amorphous-phase InGaZnO<sub>4</sub>, Ga atom (bonded to 4 O; 3.81 Å from the defect) at an O vacancy (charge +2; the missing O was bonded to 2 In and 1 Ga; nearest metals In at 2.3 Å, In at 2.5 Å, Ga at 3.0 Å, In at 3.2 Å and Ga at 3.4 Å) | HSE06 on r2SCAN geometries (remark: such values missed their lab check; a learned potential made the glass) | C_Q(⁷¹Ga): -6.9 MHz